{"compound": "Σ5 (310)[001] symmetric tilt CSL boundary in L1₂ Al3Sc with Al substituted by Sc", "system": "antisite coverage of 1 atom per 1.06 nm²", "method": "r2SCAN", "remark": "not checked against measurements", "energy of the solute at its most stable segregation site minus that on a substitutional site in bulk Al3Sc [eV]": -1.28}